α-PbO₂-type polymorph of TiO₂ with 2 Al-for-Ti and 2 Cl-for-O substitutions in 8 f.u., minimum-energy configuration among those examined, symmetry P1, at zero applied stress by r2SCAN+rVV10 (remark: not checked against measurements; the α-PbO2-type cell is partly reconstructed; the α-PbO2-type cell's phonons weren't tested) -> average Al bond length 1.832 Å, effective coordination number (ECoN) of Al 4.2, average Ti bond length 1.898 Å, effective coordination number (ECoN) of Ti 4.5